Simulation summary

crystal; symmetry; functional; remark; result
La3Cu3Bi4; I-43d; r2SCAN; with spin-orbit coupling; formation energy with respect to competing phases 44 meV atom⁻¹
Ni2Bi3; R-3c, #167; r2SCAN; with spin-orbit coupling; formation energy with respect to competing phases 86 meV atom⁻¹
AgCuHgGeS4; I-4, #82; r2SCAN; -; "formation energy with respect to competing phases -1 meV atom⁻¹; cohesive energy 3.19 eV per atom"
NiAu2GeO4; P2/m; r2SCAN+U; with spin-orbit coupling; formation energy with respect to competing phases 32 meV atom⁻¹
Ca2Pd2Bi; Immm, #71; r2SCAN; with spin-orbit coupling; formation energy with respect to competing phases 55 meV atom⁻¹
RbCu2Sb2; C2/m; r2SCAN+rVV10; with spin-orbit coupling; formation energy with respect to competing phases 31 meV atom⁻¹
Ti3Sn7O20; Cmmm; r2SCAN; -; "formation energy with respect to competing phases 22 meV atom⁻¹; cohesive energy 5.41 eV per atom"
PbZnB2O5; C2, #5; r2SCAN+rVV10; with spin-orbit coupling; formation energy with respect to competing phases 53 meV atom⁻¹
Bi6O8S; R-3, #148; r2SCAN; with spin-orbit coupling; formation energy with respect to competing phases 37 meV atom⁻¹
GaAlBi2; I-42d, #122; r2SCAN+rVV10; with spin-orbit coupling; formation energy with respect to competing phases 49 meV atom⁻¹
MnFeSn4; I422, #97; r2SCAN; with spin-orbit coupling; formation energy with respect to competing phases 92 meV atom⁻¹
Lu7Bi8MnO32; C2, #5; B3LYP; with spin-orbit coupling; formation energy with respect to competing phases 95 meV atom⁻¹
Bi4MnFe3O12; P1, #1; r2SCAN; with spin-orbit coupling; formation energy with respect to competing phases 31 meV atom⁻¹
Bi17Sc6O33(BO3); P1, #1; r2SCANh; with spin-orbit coupling; formation energy with respect to competing phases 86 meV atom⁻¹
Ti4TaN4; I4/m, #87; r2SCAN; with spin-orbit coupling; formation energy with respect to competing phases 42 meV atom⁻¹
InAlBi2; P-4m2; r2SCAN+rVV10; with spin-orbit coupling; formation energy with respect to competing phases 42 meV atom⁻¹